Computed values

We ran MEAM (force field) on the V-Ni compound VNi₅ (Cmmm) (remark: doubtful: it relaxed to a cell whose proportions differ from the given one's by over 8%) and found that its compression modulus is 196 GPa.
We ran GGA-PBEsol on platinum monogermanide (P6₃/mmc) and found that its compression modulus is 170 GPa.
When calcium tin antimonide (CaSnSb₂) (I4̄2d) is calculated with PET-OMAD-S (machine-learned potential) (remark: doubtful: the cell is unstable against strain in DFT), the compression modulus is 35 GPa.
We ran r²SCAN on the Al-Sc compound Al₅Sc₃ (Cmmm) and found that its compression modulus is 85 GPa.
We ran GFN1-xTB (tight binding) on ordered GaP₀.₄As₀.₄Sb₀.₂ (R3m) and found that its compression modulus is 61 GPa.
We ran PET-OMat-S (machine-learned potential) on Hf₂ZrPd₄Ge₂Si₂ (Immm) (on the lattice of Hf2ZrNi4Ge2Si2) and found that its compression modulus is 286 GPa.
When C8H6I2N2 (Pca21) is calculated with PET-MAD-S 1.6+D3(BJ) (machine-learned potential), the compression modulus is 9 GPa.
We ran PET-OMat-S (machine-learned potential) on strontium lanthanum zinc silicide (SrLaZn₂Si₂) (C2/c) and found that its compression modulus is 62 GPa.
We ran r²SCAN on Mg3Zn5S6Te2 (P3m1) and found that its compression modulus is 61 GPa.
We ran PET-OMat-S (machine-learned potential) on the Co-Pt-Pd compound Co₃Pt₂Pd₅ (P4/mmm) and found that its compression modulus is 164 GPa.
We ran SevenNet-0 (machine-learned potential) on strontium lead oxide (Sr₄PbO₅) (I4) and found that its compression modulus is 76 GPa.
When indium(II) sulfide (Fm3̄m) (at 1.5 GPa) is calculated with SG4, the compression modulus is 76 GPa.
We ran PET-OMat-S (machine-learned potential) on magnesium sodium tin sulfide (MgNa₂SnS₄) (I4̄) (remark: doubtful: it relaxed to a cell whose proportions differ from the given one's by over 8%) and found that its compression modulus is 28 GPa.
When In2BiTe (R-3m) is calculated with GGA-PBEsol, the compression modulus is 49 GPa.
We ran HSE06 on ordered Mg₀.₂₅Zn₀.₇₅Co (P4/mmm) (remark: doubtful: the cell is unstable against strain in DFT) and found that its compression modulus is 102 GPa.
When Cu2Al2SiGeSe8 (C2) is calculated with SevenNet-0+D3(BJ) (machine-learned potential), the compression modulus is 44 GPa.
When sodium calcium cobalt hydride (NaCaCoH₆) (F4̄3m) is calculated with MACE-MPA-0 (machine-learned potential), the compression modulus is 60 GPa.
We ran r²SCAN on magnesium aluminum oxide (Mg₃Al₂O₆) (R3m) and found that its compression modulus is 168 GPa.
When the Ta-Ni-Al compound TaNi₂Al₅ (I4/mmm) is calculated with GGA-PBEsol, the compression modulus is 150 GPa.
We ran MACE-MPA-0 (machine-learned potential) on the Hf-Mn-Ni compound Hf₂MnNi₂ (Immm) and found that its compression modulus is 135 GPa.
We ran PET-OMat-S (machine-learned potential) on CoNi4Ru3 (Cmm2) and found that its compression modulus is 211 GPa.
When ordered Cd₀.₆Mg₀.₄Se₀.₈Te₀.₂ (Imm2) is calculated with r²SCAN, the compression modulus is 48 GPa.
When tantalum digermanide (P4/nmm) is calculated with GGA-PBEsol, the compression modulus is 158 GPa.
When orthorhombic molybdenum digermanide is calculated with MACE-MPA-0 (machine-learned potential), the compression modulus is 157 GPa.